Computed values

Compound  System  Functional  Remark  ΔG° at 25 °C [kJ/mol]
aqueous conversion of [In(C6H4NO2)(H2O)4]²⁺ (octahedral, singlet, ligand bound by 1 carboxyl O and 1 ring N) to [In(C6H4NO2)(H2O)5]²⁺ (capped trigonal prismatic, singlet, ligand bound by 1 carboxyl O and 1 ring N)  balanced by liquid water; ligand, in any protonation state: picolinate  ωB97M-V/SMD//B3LYP-D4 with no outer waters  not checked against measurements  9.4
aqueous conversion of [TiOCl(H2O)4]⁺ (distorted octahedral, singlet) to [TiCl(OH)2(H2O)3]⁺ (octahedral, singlet)  balanced by liquid water  LC-ωPBE-D3(BJ)/SMD//B3LYP-D4 with no outer waters  not checked against measurements  8.8
the aqueous conversion of [Ru(OH)5(H2O)]⁻ (octahedral, triplet) to [Ru(OH)5]⁻ (trigonal bipyramidal, singlet)  balanced by liquid water  LC-ωPBE-D3(BJ)/SMD//B3LYP-D4 with no outer waters  not checked against measurements  21.9
aqueous conversion of [Cu(C4H4O6)(H2O)2]⁻ (roughly seesaw, singlet, ligand bound by 2 alcohol OH, protonated at coordinated alcohol O ×2) to [Cu(C4H4O6)(H2O)2]⁻ (seesaw, singlet, ligand bound by 1 alcohol OH and 1 carboxyl O, protonated at alcohol O and coordinated alcohol O)  ligand, in any protonation state: L-tartrate  PBE0-D3(BJ)/SMD//B3LYP-D4 with no outer waters  not checked against measurements  -3.4
aqueous conversion of [Mn(C3H4N2)(OH)(H2O)4]⁺ (octahedral, sextet, ligand bound by 1 ring N, protonated at ring N) to [Mn(C3H4N2)(OH)(H2O)3]⁺ (trigonal bipyramidal, sextet, ligand bound by 1 ring N, protonated at ring N)  balanced by liquid water; ligand, in any protonation state: pyrazole  r2SCAN-D4/SMD//B3LYP-D4 with no outer waters  not checked against measurements  5.0
the aqueous conversion of [B(C6H6O7)(OH)(H2O)] (tetrahedral, singlet, ligand bound by 1 alcohol O and 1 carboxyl O, protonated at carboxyl O ×2) to [B(C6H6O7)(OH)] (trigonal planar, singlet, ligand bound by 1 alcohol O and 1 carboxyl O, protonated at carboxyl O ×2)  balanced by liquid water; ligand, in any protonation state: citrate  LC-ωPBE-D3(BJ)/SMD//B3LYP-D4 with no outer waters  not checked against measurements  -9.1
aqueous conversion of [Mn(OH)3(H2O)3] (octahedral, quintet) to [Mn(OH)3(H2O)2] (square pyramidal, quintet)  balanced by liquid water  r2SCAN-D4/SMD//B3LYP-D4 with no outer waters  not checked against measurements  -2.3
aqueous conversion of [Cu(C7H3NO4)(H2O)2] (square pyramidal, doublet, ligand bound by 2 carboxyl O and 1 ring N) to [Cu(C7H3NO4)(H2O)3] (octahedral, doublet, ligand bound by 2 carboxyl O and 1 ring N)  balanced by liquid water; ligand, in any protonation state: dipicolinate  r2SCAN-D4/SMD//B3LYP-D4 with no outer waters  not checked against measurements  6.8
aqueous conversion of [InF3(H2O)4] (pentagonal bipyramidal, singlet) to [InF3(H2O)3] (octahedral, singlet)  balanced by liquid water  ωB97M-V/SMD//B3LYP-D4 with no outer waters  not checked against measurements  -19.2
the aqueous conversion of [Hf(H3SiO4)(OH)3(H2O)2] (distorted octahedral, singlet, ligand bound by 1 O, protonated at O ×3) to [Hf(H3SiO4)(OH)3(H2O)3] (pentagonal bipyramidal, singlet, ligand bound by 1 O, protonated at O ×3)  balanced by liquid water; ligand, in any protonation state: silicate  ωB97M-V/SMD//B3LYP-D4 with no outer waters  not checked against measurements  29.6
aqueous conversion of [CoCl(OH)(H2O)4]⁺ (octahedral, singlet) to [CoCl(OH)(H2O)4]⁺ (octahedral, quintet)  -  r2SCAN-D4/SMD//B3LYP-D4 with no outer waters  not checked against measurements; a closed shell was kept, though an open one is lower; a species may have a lower form  -0.9
aqueous conversion of [CoF5(H2O)]²⁻ (octahedral, singlet) to [CoF5]²⁻ (trigonal bipyramidal, quintet)  balanced by liquid water  PBE0-D3(BJ)/SMD//B3LYP-D4 with no outer waters  not checked against measurements; a species may have a lower form  -65.8
the aqueous conversion of [Co(C4H13N3)(H2O)3]²⁺ (octahedral, quartet, ligand bound by 3 amine N) to [Co(C4H13N3)(H2O)3]²⁺ (octahedral, doublet, ligand bound by 3 amine N)  ligand, in any protonation state: diethylenetriamine  LC-ωPBE-D3(BJ)/SMD//B3LYP-D4 with no outer waters  not checked against measurements  14.6
aqueous conversion of [GeF3(OH)2]⁻ (trigonal bipyramidal, singlet) to [GeF3(OH)2(H2O)]⁻ (octahedral, singlet)  balanced by liquid water  PBE0-D3(BJ)/SMD//B3LYP-D4 with no outer waters  not checked against measurements  29.9
aqueous conversion of [Ni(C7H3NO4)(H2O)3] (octahedral, triplet, ligand bound by 2 carboxyl O and 1 ring N) to [Ni(C7H3NO4)(H2O)4] (octahedral, triplet, ligand bound by 1 carboxyl O and 1 ring N)  balanced by liquid water; ligand, in any protonation state: dipicolinate  ωB97M-V/SMD//B3LYP-D4 with 12 explicit outer waters and a learned potential's vibrations  not checked against measurements; unsure by about 10 kJ/mol  7.0
formation of trigonal bipyramidal [ReO3F(H2O)] (singlet) from distorted octahedral [ReO3F(H2O)2] (singlet) in water  balanced by liquid water  r2SCAN-D4/SMD//B3LYP-D4 with no outer waters  not checked against measurements  12.8
aqueous conversion of [In(C7H5O2)(H2O)5]²⁺ (octahedral, singlet, ligand bound by 1 carboxyl O) to [In(C7H5O2)(H2O)4]²⁺ (octahedral, singlet, ligand bound by 2 carboxyl O)  balanced by liquid water; ligand, in any protonation state: benzoate  r2SCAN-D4/SMD//B3LYP-D4 with no outer waters  not checked against measurements  15.3
aqueous conversion of [Al(C3H3O4)(H2O)4]²⁺ (octahedral, singlet, ligand bound by 2 carboxyl O, protonated at carboxyl O) to [Al(C3H3O4)(H2O)5]²⁺ (octahedral, singlet, ligand bound by 1 carboxyl O, protonated at carboxyl O)  balanced by liquid water; ligand, in any protonation state: malonate  PBE0-D3(BJ)/SMD//B3LYP-D4 with no outer waters  not checked against measurements  -4.7
aqueous conversion of [Sn(C6H4O2)(H2O)2] (distorted seesaw, singlet, ligand bound by 2 phenolic O) to [Sn(C6H4O2)] (bent, singlet, ligand bound by 2 phenolic O)  balanced by liquid water; ligand, in any protonation state: catecholate  PBE0-D3(BJ)/SMD//B3LYP-D4 with no outer waters  not checked against measurements  6.5
aqueous conversion of [FeF(OH)(H2O)4]⁺ (octahedral, sextet) to [FeF(OH)(H2O)3]⁺ (trigonal bipyramidal, sextet)  balanced by liquid water  ωB97M-V/SMD//B3LYP-D4 with no outer waters  not checked against measurements  20.8
aqueous conversion of [Cu(C3H6NO3)(H2O)2] (distorted seesaw, singlet, ligand bound by 1 alcohol OH and 1 amine N, protonated at coordinated alcohol O) to [Cu(C3H6NO3)(H2O)3] (tetrahedral, singlet, ligand bound by 1 amine N, protonated at alcohol O)  balanced by liquid water; ligand, in any protonation state: L-serinate  PBE0-D3(BJ)/SMD//B3LYP-D4 with no outer waters  not checked against measurements; a structure keeps a stray imaginary mode  14.5
aqueous conversion of [Bi(NH3)2(OH)(H2O)3]²⁺ (roughly octahedral, singlet) to [Bi(NH3)2(OH)(H2O)2]²⁺ (square pyramidal, singlet)  balanced by liquid water  PBE0-D3(BJ)/SMD//B3LYP-D4 with no outer waters  not checked against measurements  -2.7
aqueous conversion of [Ti(H2PO2)(OH)3(H2O)2] (distorted octahedral, singlet, ligand bound by 1 O) to [TiO(H2PO2)(OH)(H2O)2] (trigonal bipyramidal, singlet, ligand bound by 1 O)  balanced by liquid water; ligand, in any protonation state: hypophosphite  PBE0-D3(BJ)/SMD//B3LYP-D4 with no outer waters  not checked against measurements  7.4
aqueous conversion of [Sn(NH3)3(H2O)2]²⁺ (roughly square pyramidal, singlet) to [Sn(NH3)3]²⁺ (trigonal pyramidal, singlet)  balanced by liquid water  PBE0-D3(BJ)/SMD//B3LYP-D4 with no outer waters  not checked against measurements  -7.3
aqueous conversion of [Ge(C2H2O3)(OH)2(H2O)] (trigonal bipyramidal, singlet, ligand bound by 1 alcohol O and 1 carboxyl O) to [Ge(C2H3O3)(OH)3(H2O)] (trigonal bipyramidal, singlet, ligand bound by 1 carboxyl O, protonated at alcohol O)  balanced by liquid water; ligand, in any protonation state: glycolate  r2SCAN-D4/SMD//B3LYP-D4 with no outer waters  not checked against measurements  20.5
the aqueous conversion of [InF4(H2O)2]⁻ (octahedral, singlet) to [InF4(H2O)3]⁻ (pentagonal bipyramidal, singlet)  balanced by liquid water  ωB97M-V/SMD//B3LYP-D4 with 12 explicit outer waters and a learned potential's vibrations  not checked against measurements; unsure by about 10 kJ/mol  50.0
aqueous conversion of [Zn(HO2)2(H2O)3] (trigonal bipyramidal, singlet, ligand bound by 2 O, protonated at O ×2) to [Zn(HO2)(H2O2)(OH)(H2O)2] (trigonal bipyramidal, singlet, ligand bound by 1 O and 1 OH, protonated at O ×2 and coordinated O)  balanced by liquid water; ligand, in any protonation state: peroxide  PBE0-D3(BJ)/SMD//B3LYP-D4 with no outer waters  not checked against measurements  -5.4
aqueous conversion of [Ge(C6H5O7)(OH)2(H2O)]⁻ (octahedral, singlet, ligand bound by 1 alcohol O and 2 carboxyl O, protonated at carboxyl O) to [Ge(C6H6O7)(OH)3]⁻ (trigonal bipyramidal, singlet, ligand bound by 1 alcohol O and 1 carboxyl O, protonated at carboxyl O ×2)  balanced by liquid water; ligand, in any protonation state: citrate  ωB97M-V/SMD//B3LYP-D4 with 12 explicit outer waters and a learned potential's vibrations  not checked against measurements; unsure by about 10 kJ/mol  10.0
aqueous conversion of [Ru(C6H5O7)(OH)(H2O)2]⁻ (octahedral, doublet, ligand bound by 1 alcohol O and 2 carboxyl O, protonated at carboxyl O) to [Ru(C6H5O7)(OH)(H2O)2]⁻ (octahedral, doublet, ligand bound by 1 alcohol OH and 2 carboxyl O, protonated at coordinated alcohol O)  ligand, in any protonation state: citrate  ωB97M-V/SMD//B3LYP-D4 with 12 explicit outer waters and a learned potential's vibrations  not checked against measurements; unsure by about 10 kJ/mol  5.0
the aqueous conversion of [ZrF(H2O)7]³⁺ (dodecahedral, singlet) to [ZrF(H2O)8]³⁺ (tricapped trigonal prismatic, singlet)  balanced by liquid water  LC-ωPBE-D3(BJ)/SMD//B3LYP-D4 with no outer waters  not checked against measurements  26.1
aqueous conversion of [Ge(H2PO4)2(OH)2(H2O)] (trigonal bipyramidal, singlet, ligand bound by 2 phosphoryl O, protonated at phosphoryl O ×4) to [Ge(H2PO4)(H3PO4)(OH)3] (trigonal bipyramidal, singlet, ligand bound by 2 phosphoryl O, protonated at phosphoryl O ×5)  balanced by liquid water; ligand, in any protonation state: phosphate  ωB97M-V/SMD//B3LYP-D4 with no outer waters  not checked against measurements  -0.5
aqueous conversion of [Zn(OH)3(H2O)]⁻ (distorted tetrahedral, singlet) to [Zn(OH)3]⁻ (trigonal planar, singlet)  balanced by liquid water  ωB97M-V/SMD//B3LYP-D4 with no outer waters  not checked against measurements  5.5